Task: estimate the HSE06 result for Fe5AlSi4 (space group P4/mmm).
Answer: N(E) within ~0.2 eV of E_F 0.126 states/eV per atom

Q: What does r²SCAN+SOC give for neutral V_Pd in barium platinum palladium bromide Ba4PtPdBr2 (space group P2/m) (supercell size: 32 atoms, reference: pure elements) (remark: doubtful: it includes the strain energy of another functional's geometry)?
A: The formation energy is 1.23 eV.

Task: estimate the PBEsol result for K_Sr (16-fold site) in Sr-Ag compound Sr3Ag11 (space group C2/m) (substituted fraction x = 1/6).
Answer: unit-cell edge length a 14.32 angstrom, length of lattice vector b 9.829 angstrom, cell length c 4.602 angstrom, ⟨d⟩ from the doped site to its 16 NNs 3.399 angstrom and relative variation of the volume per atom 0.145 %

Task: estimate the HISS result for neutral V_I in a sheet of actinium thallium iodide AcTlI (24 atoms/cell) (remark: doubtful).
Answer: E_vac − E_CBM 3.37 eV